Computed values

At the r2SCAN meta-GGA level, an O vacancy with added H and F near the interface of amorphous Al2O3 on amorphous InGaZnO4 (1.2 Å into the a-Al2O3 from interface 1) (remark: one site in one model; shallow levels aren't counted; includes a wider rearrangement of the stack) shows a stable charge across the gap of amorphous InGaZnO4 of 2 e.
At the r2SCAN meta-GGA level, V_O with added F near the a-SiO2/a-InGaZnO4 interface (1.6 Å into the a-SiO2 from interface 1) (remark: one site in one model; shallow levels aren't counted; includes a wider rearrangement of the stack) shows a stable charge across the gap of amorphous InGaZnO4 of 1 e.